{"formula": "amorphous InGaZnO4 of low density (4.75 g/cm³)", "case": "Ga atom (bonded to 4 O; 3.67 Å from the defect) (the lower in coupling of 2 such) at an O vacancy holding one H (charge +1; as H on metal; the missing O was bonded to 2 In, 1 Ga and 1 Zn; nearest metals Ga at 2.0 Å, In at 2.0 Å, In at 2.5 Å, Zn at 2.8 Å and Zn at 3.5 Å)", "xc": "HSE06 on r2SCAN geometries", "remark": "such values missed their lab check; a learned potential made the glass", "⁷¹Ga C_Q [MHz]": -21.2}